First-principles data

Ta3Nb3C5N (space group C2) by BLYP (remark: doubtful: it includes the strain energy of another functional's geometry) => energy of mixing from TaNbN2 and TaNbC2 in the C2 structure -24.33 meV/atom